compound & symmetry & system & theory & remark & result \\
\hline
antiperovskite Lu$_3$AlC & - & - & HSEsol & - & frequency of the lowest Γ-point optical mode (negative values denote imaginary frequencies) 87.31 cm⁻¹ \\
Mg$_4$Ga$_2$AsPN$_8$ & Pm & - & GGA-PBEsol & - & electron effective mass 0.27 m_0 \\
BaYCuSe$_3$ & Cmcm & under biaxial strain of -1% in the (001) plane & HSE06 & - & computed VBM–CBM gap 1.76 eV \\
TlPF$_6$ & R-3m & ε$_{biax}$ = +1.6% in the (0001) plane, all other strains zero & WC & - & computed direct band gap 6.278 eV \\
ZnCd$_3$C$_4$N$_8$ & R-3m & - & HSE06 & doubtful: it includes the strain energy of another functional's geometry & CdCN$_2$–ZnCN$_2$ mixing energy (R-3m endmembers as reference) 12.35 meV per atom \\
CaZnGa2Al & F222 & - & LDA & - & volume per atom 18.0 A^3/atom \\
Ta$_2$O$_5$ & C2/m & - & rVV10 & - & average first-shell bond length around the Ta site 1.964 angstrom \\
BaCoIn3 & Pm-3m & - & SOGGA & - & frequency of the lowest Γ-point optical mode (negative values denote imaginary frequencies) 69.23 cm⁻¹ \\
Ba$_3$ZnO$_4$ & R-3c & - & r2SCAN+D4 & - & volume per atom 18.5 A^3/atom \\
NaAlO$_2$ & I-42d & - & LDA & - & computed VBM–CBM gap 4.30 eV \\
Al$_3$SbSe$_2$ & Immm & external pressure of 0.5 GPa & GGA-PBEsol & without LO-TO splitting & highest optical phonon frequency at Γ 289 cm⁻¹ \\
ZnGeO$_3$ & P-1 & - & r²SCAN & without LO-TO splitting & highest optical phonon frequency at Γ 808 cm⁻¹ \\